{"compound": "Li2CaUSe4", "space_group": "P2/m", "method": "HSE06 hybrid DFT", "calculated smallest direct gap [eV]": 2.51}
{"compound": "Rb3Tl3CaBr8", "space_group": "R-3m", "method": "r²SCAN+rVV10", "electric field gradient V_zz at Ca [×10²¹ V/m²]": 0.097, "EFG asymmetry (Ca)": 0.00, "modulus of the calcium nuclear quadrupole coupling e²Qq/h [MHz]": 0.095, "highest ν_NQR(Ca) [MHz]": 0.020}
{"compound": "Ca6MgNi", "space_group": "R-3m", "method": "r2SCAN meta-GGA", "shear modulus G [GPa]": 6.5, "E [GPa]": 17.4, "Poisson ratio (ν)": 0.35, "density [g/cc]": 1.83, "B [GPa]": 19.5, "universal elastic anisotropy (A_U)": 4.1}
{"compound": "Sr3Pd2Sn2", "space_group": "Pbcm", "method": "r2SCAN meta-GGA", "V/N [Å³ per atom]": 28.0}
{"compound": "TlMnIn4S8", "space_group": "R3m", "method": "r2SCAN meta-GGA", "enthalpy of formation [eV per atom]": -0.71}
{"compound": "Sc3InAl2", "space_group": "P4/mmm", "method": "r2SCAN meta-GGA", "imaginary part of the interband dielectric function at 0.5 eV": 50, "imaginary part of the interband dielectric function at 0.75 eV": 35, "imaginary part of the interband dielectric function at 1 eV": 27, "imaginary part of the interband dielectric function at 1.25 eV": 18, "imaginary part of the interband dielectric function at 1.5 eV": 20, "imaginary part of the interband dielectric function at 2 eV": 16}
{"compound": "Ag4ZnAl3", "space_group": "I4/mmm", "method": "r2SCAN meta-GGA", "stiffness matrix element C11 [GPa]": 145, "stiffness matrix element C12 [GPa]": 87.5, "stiffness matrix element C13 [GPa]": 84.6, "stiffness matrix element C33 [GPa]": 115, "stiffness matrix element C44 [GPa]": 22.4, "stiffness matrix element C66 [GPa]": 38.1}
{"compound": "SrAu5Ga", "space_group": "I-4m2", "method": "HSE06 hybrid DFT", "calculated E_g [eV]": 0.00}
{"compound": "NiRh2Sn4", "space_group": "R-3m", "method": "r2SCAN meta-GGA", "mean ε2 over 800–2500 nm (interband only, no Drude term)": 34}
{"compound": "Pd5B", "space_group": "P21/c", "method": "r2SCAN meta-GGA", "number of 4d electrons per palladium atom in filled states": 9.3, "mean energy of the filled palladium 4d states measured from the Fermi level [eV]": -2.66, "number of 2p electrons per boron atom in filled states": 2.2, "mean energy of the filled boron 2p states measured from the Fermi level [eV]": -5.05}
{"compound": "NiCu8Zn3", "space_group": "Pm", "method": "r2SCAN meta-GGA", "electric field gradient V_zz at Ni [×10²¹ V/m²]": 1.84, "EFG asymmetry (Ni)": 0.21, "modulus of the nickel nuclear quadrupole coupling e²Qq/h [MHz]": 7.20, "highest ν_NQR(Ni) [MHz]": 3.63}
{"compound": "La2Cu3Sn", "space_group": "Fmmm", "method": "r2SCAN meta-GGA", "ε′(633 nm)": -4.6, "imaginary dielectric function ε_2(633 nm)": 15}
{"compound": "Ca3Pd2Cu7", "space_group": "R-3m", "method": "r2SCAN meta-GGA", "volume-normalized absorption cross section of a small nanosphere in water (400–700 nm) [μm²/μm³]": 26, "volume-normalized absorption cross section of a small nanosphere in water (700–1350 nm) [μm²/μm³]": 5.1}
{"compound": "C17H18N2O2", "space_group": "P-1", "method": "r2SCAN meta-GGA", "band gap E_g neglecting spin-orbit coupling (r2SCAN) [eV]": 2.66}
{"compound": "Gd3ZnAlS7", "space_group": "P63", "method": "r2SCAN meta-GGA", "largest on-site spin moment (sphere-integrated) [μB]": 6.98, "average spin splitting within 1 eV below the valence band maximum [eV]": 0.009, "average spin splitting in the lowest 1 eV of unoccupied states [eV]": 0.005, "energy difference E_non-AM − E_AM between the most stable non-altermagnetic and altermagnetic orders [meV per magnetic atom]": 0.0}
{"compound": "Cr(BF4)F", "space_group": "C2/c", "method": "r²SCAN+U", "volume dependence of the magnetic moment, ∂ln m/∂ln V": 0.01, "B [GPa]": 10.0}